formula & space group & case & method & remark & formation enthalpy [eV] \\
\hline
LaTa3O9 & Pnma, no. 62 & neutral O vacancy (site 4 of 6), 52-atom cell, from the pure elements & DFT (PBEsol) & - & 5.3 \\
Al2AsSb & P3m1, no. 156 & neutral As vacancy (site 1 of 2), 32-atom cell, from the pure elements & PET-OMat-S (machine-learned potential) & - & 3.6 \\
CuInSn & P4/nmm, no. 129 & neutral Cu-on-Sn antisite defect, 24-atom cell, from the pure elements & DFT (PBEsol) & - & 0.6 \\
TiHg2Cd & P4/mmm, no. 123 & neutral Hg vacancy, 32-atom cell, from the pure elements & r²SCAN+D3(BJ)-ATM & doubtful: it includes the strain energy of another functional's geometry & 1.1 \\
Cs4CaF5 & I4/m, no. 87 & neutral Ca self-interstitial, 30-atom cell, from the pure elements & SCAN+rVV10 & doubtful: it includes the strain energy of another functional's geometry & 2.3 \\
BaPt4In & F-43m, no. 216 & neutral In vacancy, 24-atom cell, from the pure elements & r2SCAN meta-GGA & - & 0.7 \\
SiSn & P2/m, no. 10 & neutral Sn vacancy (next to 3 Si and 1 Sn), 24-atom cell, Sn-rich & N12 & doubtful: it includes the strain energy of another functional's geometry & 1.0 \\
BaTeSe & Imm2, no. 44 & neutral Ba vacancy (next to 3 Se and 4 Te), 36-atom cell, from the pure elements & PET-OMAD-S (machine-learned potential) & - & 4.7 \\
LaCoIrGe2 & I-4m2 & neutral La-on-Ir antisite, 25-atom cell, from the pure elements & PET-OMat-S (machine-learned potential) & - & 3.1 \\
Mn2CrGeS6 & R3 & neutral Mn vacancy (site 1 of 2), 30-atom cell, from the pure elements & DFT (PBEsol) & - & 1.4 \\
Sr2AgCu3Sb4 & P-4m2, no. 115 & neutral Sr vacancy, 40-atom cell, from the pure elements & HSE06 hybrid DFT & doubtful: it includes the strain energy of another functional's geometry & 3.8 \\
ZrCu6Ga6 & C2/m & neutral Cu-on-Ga antisite (site 3 of 3), 26-atom cell, from the pure elements & HSE06 hybrid DFT & doubtful: it includes the strain energy of another functional's geometry & 0.5 \\
Hf2CSi & P63/mmc, no. 194 & neutral Hf vacancy, 32-atom cell, from the pure elements & DFT (PBEsol) & doubtful & 5.3 \\
InGa6As4Sb3 & P1 & neutral Sb vacancy (site 1 of 3), 28-atom cell, from the pure elements & DFT (PBEsol) & - & 2.3 \\
La2PdCuGe2 & P-6m2 & neutral Cu vacancy, 24-atom cell, from the pure elements & r2SCAN meta-GGA & - & 1.0 \\
Cu3In7 & Im-3m, no. 229 & neutral Cu vacancy, 40-atom cell, Cu-rich & DFT (PBEsol) & - & 0.1 \\
TiWRu3Co3 & P-4m2 & neutral Co vacancy (next to 2 Co, 6 Ru, 2 Ti and 2 W), 32-atom cell, from the pure elements & r2SCAN meta-GGA & - & 2.0 \\
Ga6NP5 & P3m1 & neutral Ga vacancy (site 3 of 6), 48-atom cell, from the pure elements & r2SCAN meta-GGA & doubtful & 4.4 \\
Cd2ZnSSe2 & Pm, no. 6 & neutral Cd vacancy (site 2 of 4), 48-atom cell, from the pure elements & r2SCAN meta-GGA & - & 3.4 \\
Pb3SnSe4 & Pmn21, no. 31 & neutral Pb-on-Se antisite defect (site 3 of 3), 32-atom cell, from the pure elements & BEEF-vdW & doubtful: it includes the strain energy of another functional's geometry & 2.6 \\
AgSn2 & I4/mmm & neutral Sn-on-Ag antisite, 27-atom cell, Ag-rich & DFT-LDA & doubtful: it includes the strain energy of another functional's geometry & -0.1 \\
Pd3AuP8 & R-3, no. 148 & neutral O in an interstitial position, 24-atom cell, from the pure elements & r2SCAN meta-GGA & - & -0.2 \\
W2IrRh & I4/mmm, no. 139 & neutral W-on-Rh antisite defect, 32-atom cell, from the pure elements & PET-OMat-S (machine-learned potential) & - & 1.4 \\
Si2Te & - & neutral Si vacancy (next to 4 Si) in a sheet, 24-atom cell, Si-rich & r2SCAN meta-GGA & - & 2.6 \\